Simulation summary

Compound	Case	Method	Remark	Result
amorphous In-Ga-Zn oxide (In:Ga:Zn = 2:1:1)	In atom (with a share of the trapped electrons; neighbours O at 2.12, 2.15, 2.18 and 2.29 Å; nearest metal Ga at 2.66 Å; 1.68 Å from the defect) at an O vacancy holding one H (charge -1; as H on metal; the missing O was bonded to 3 In and 1 Zn; nearest metals Ga at 1.6 Å, In at 1.7 Å, In at 2.4 Å, Zn at 3.0 Å and In at 3.6 Å)	HSE06 on r²SCAN geometries	such values missed their lab check, which had only other elements; a learned potential made the glass; metals trap two of the electrons, and in HSE06 such forms are almost never as stable as charge +1	¹¹⁵In NMR quadrupolar coupling parameter C_Q -223 MHz; EFG asymmetry parameter η 0.52
amorphous In-Ga-Zn-O (In:Ga:Zn = 1:2:1)	In atom (bonded to 6 O; 3.78 Å from the defect) at interstitial H (charge -1; as a hydroxyl; nearest metals Ga at 2.3 Å, In at 2.4 Å, Ga at 2.6 Å, Zn at 2.6 Å and In at 2.6 Å)	r2SCAN	not checked against measurements; a learned potential made the glass; metals trap two of the electrons, and in HSE06 such forms are almost never as stable as charge +1; includes a lasting rearrangement of the glass; without the cell's charged background, about 0.2 eV higher per unit of positive charge; with the core hole its sign may differ	initial-state In 1s core-level binding energy shift relative to the In average in the defect-free film 0.05 eV; initial-state chemical shift of the In 1s XPS binding energy from the same atom's defect-free value 0.34 eV
Mo(110), with half a layer of O in threefold hollows (2×1)	surface Mo atom (bonded to 2 O and 10 Mo, and to N of the adsorbate; 1.1 Å below the adsorbate-free surface's top heavy atom) beside intact adsorbed Zr(NMe2)4, coverage 0.89 per nm²	r²SCAN+rVV10	partly dissociated, with a bond stretched by over 18%	shortest Mo–O bond length 2.06 angstrom; length of the longest molybdenum–oxygen bond 2.15 angstrom; smallest bonded Mo–Mo distance 2.51 angstrom; length of the longest molybdenum–molybdenum bond 3.24 angstrom; r(Mo_surf–N_ads) 2.45 angstrom
alpha-cristobalite SiO₂ (101) surface, single silanol coverage 4.9 /nm²	reaction O-SiHCl2* + NH3 → O-SiHCl(NH2)* + HCl (co-reactant's ligand exchange; following O-H* + SiHCl3 → O-SiHCl2* + HCl; the grafted Si is bonded to one O of the surface), cell cross-section 1.63 nm² parallel to the surface	transition-state theory on ωB97M-V//r²SCAN+rVV10 with a CCSD(T) cluster correction	r2SCAN+rVV10 missed its lab check on barriers; the products lie above the transition state	common logarithm of the barrier-crossing frequency per free site, in s⁻¹, from the gas at 1 Torr and 100 °C 0.8; common logarithm of the barrier-crossing frequency per free site, in s⁻¹, from the gas at 1 Torr and 200 °C 0.8; common logarithm of the barrier-crossing frequency per free site, in s⁻¹, from the gas at 1 Torr and 300 °C 0.8; common logarithm of the barrier-crossing frequency per free site, in s⁻¹, from the gas at 1 Torr and 400 °C 0.8; log10 of the rate coefficient in s⁻¹ for crossing the barrier out of the adsorbed state at 100 °C 5.4; log10 of the rate coefficient in s⁻¹ for crossing the barrier out of the adsorbed state at 200 °C 6.8